{"compound": "Sb2SSeI2", "space_group": "Pmn21", "system": "+3.6% shear strain between [100] and [001]", "method": "PBE+D3(BJ)", "mean distance to the nearest neighbour [Å]": 2.757, "shortest distance from I to its first shell of neighbours [Å]": 3.110, "longest distance from I to its first shell of neighbours [Å]": 3.172}
{"compound": "Zr2SSe3", "space_group": "P3m1", "method": "PBE+D3(BJ)", "density [g/cm³]": 5.281, "mean distance to the nearest neighbour [Å]": 2.659, "lattice constant a [Å]": 3.633, "lattice constant c [Å]": 12.42, "mean distance from the Zr site to its 6 nearest neighbours [Å]": 2.672}
{"compound": "AlGa2As3", "space_group": "Imm2", "system": "+1.6% biaxial strain in the (001) plane", "method": "PET-OMat-S (machine-learned potential)", "volume [Å³ per atom]": 24.1}
{"compound": "ZnMgTl2H6", "space_group": "Fm-3m", "system": "+1.6% biaxial strain in the (110) plane", "method": "PBEsol", "remark": "doubtful", "hole mass (harmonic mean over directions) [m_e]": 0.489}